Computed values

Compound  Space group  Case  Theory  Remark  Result
Mg2ScNi9  R-3m  (0001) biaxial strain, ε = -1%  DFT-r2SCAN  -  calculated VBM–CBM gap 0.00 eV
K3SeO4F  I4/mcm  -  DFT-HSE06  -  unit cell dimension a 7.389 Å; c-axis lattice parameter 11.53 Å; density ρ 2.946 g/cm3; average nearest-neighbor distance ⟨dNN⟩ 2.128 Å
Kr  P63/mmc  -  MACE-MPA-0+D3(BJ) (machine-learned potential)  -  ΔE vs. FCC 1.17 meV atom⁻¹
ScInGaNiO6  R3  -  PET-OMat-S (machine-learned potential)  without LO-TO splitting  ω_max(Γ) 602 cm⁻¹